{"compound": "MnInAlTe4", "space_group": "I-4", "method": "r²SCAN+rVV10 and PBEsol+U", "remark": "signs depend on the cell's orientation", "e14 component of the piezoelectric stress tensor [C/m²]": -0.08, "e15 component of the piezoelectric stress tensor [C/m²]": 0.02, "e31 component of the piezoelectric stress tensor [C/m²]": 0.03, "e36 component of the piezoelectric stress tensor [C/m²]": -0.11}
{"compound": "monoclinic In2S3", "space_group": "Cc, No. 9", "method": "r²SCAN+rVV10 and r²SCAN", "remark": "signs depend on the cell's orientation", "e11 component of the piezoelectric stress tensor [C/m²]": -0.26, "e12 component of the piezoelectric stress tensor [C/m²]": 0.28, "e13 component of the piezoelectric stress tensor [C/m²]": 0.02, "e15 component of the piezoelectric stress tensor [C/m²]": -0.21, "e24 component of the piezoelectric stress tensor [C/m²]": -0.10, "e26 component of the piezoelectric stress tensor [C/m²]": 0.24}
{"compound": "monoclinic AgP3Se6", "space_group": "C2, No. 5", "method": "r²SCAN+rVV10 and r²SCAN", "remark": "signs depend on the cell's orientation", "e14 component of the piezoelectric stress tensor [C/m²]": -0.58, "e16 component of the piezoelectric stress tensor [C/m²]": 0.91, "e21 component of the piezoelectric stress tensor [C/m²]": -0.01, "e22 component of the piezoelectric stress tensor [C/m²]": -2.28, "e23 component of the piezoelectric stress tensor [C/m²]": -0.12, "e25 component of the piezoelectric stress tensor [C/m²]": -0.21}
{"compound": "cubic RuSeS", "space_group": "P213, No. 198", "method": "r2SCAN", "remark": "signs depend on the cell's orientation", "e14 component of the piezoelectric stress tensor [C/m²]": 0.04}